Calculated properties

According to HSE06 on r2SCAN geometries, a Zn atom (bonded to 4 O; 3.44 Å from the defect) at an O vacancy (charge +2; the missing O was bonded to 1 In, 2 Ga and 1 Zn; nearest metals In at 2.2 Å, Zn at 2.4 Å, Ga at 2.5 Å, Ga at 2.8 Å and In at 3.1 Å) in a-InGaZnO4 model prepared by cooling at 3 K/ps (remark: such values missed their lab check; a learned potential made the glass; the sign means little, as η is near 1) has a ⁶⁷Zn quadrupolar coupling constant C_Q of 31.9 MHz.
At the r2SCAN ΔSCF on r2SCAN+rVV10 geometries level, a C atom (bonded to 3 H and N; C-N 1.49 Å) of intact adsorbed SiMe3(NMe2) on bare (-111) surface of monoclinic HfO2 (coverage 0.76 per nm²) (remark: its lab check passed, but had no case like this) shows a C 1s binding energy (referenced to the vacuum level of the adsorbate-free surface, calibrated to one measured line) of 290.77 eV.
At the PBE0-D3(BJ)//ωB97X-D3(BJ) level, the gas-phase dissociation Mo(NtBu)Cl2 → MoCl2 + NtBu (remark: not checked against measurements) shows a bond dissociation energy D_0 of 4.78 eV.
At the harmonic transition-state theory on r2SCAN+rVV10//rev-vdW-DF2 level, bond scission in adsorbed Si2H6 to give 2 SiH3* on Cu(111) (remark: the same calculation in rev-vdW-DF2 missed its lab check on barriers; it probably has a faster way to split) shows a lg(k_rev/s⁻¹) at 300 °C, site-normalised, unit coverages of 9.4 and a log10 of the reaction probability per gas-surface collision at 300 °C of 0.0.